First-principles data

* tetragonal P42/nmc HfO₂ with Y substituting 6.25% of the cation sites and charge-compensating vacancies on 1.56% of the O sites, clamped to the polar phase's (001) plane at 0% biaxial strain, in its own lowest orientation, one quasi-random Hf30Y2O63 cell: DFT-r2SCAN (remark: the same calculation in r2SCAN+rVV10 missed its lab check; the tetragonal cell is distorted, and is tetragonal only on average; linear only in small fields) orientationally averaged static dielectric constant, clamped cell 30.3, strain-clamped static relative permittivity normal to the film, fourfold axis perpendicular to the film normal 33.1, lowest principal static κ at fixed strain 20.5, middle principal static relative permittivity at fixed strain 29.4, maximum principal value of the clamped static dielectric tensor (constant strain) 40.9